DFT results

- Bi4As2S3 in P-3m1, Te substituting for S (3-fold site), 1 in 12: HSE06+D3(BJ) calculated largest E_g near the Fermi energy 0.623 eV, calculated HOMO-LUMO gap 0.623 eV
- rhombohedral Ag3SbSe3 in R-3, No. 148, neutral He interstitial, 28-atom cell, μ_i = μ_i(pure element): optB86b-vdW (remark: doubtful: it includes the strain energy of another functional's geometry) ΔE_f 0.42 eV